DFT results

1. Cs2F6Si (Fm-3m): DFT-HSE06 theoretical min. direct gap 9.54 eV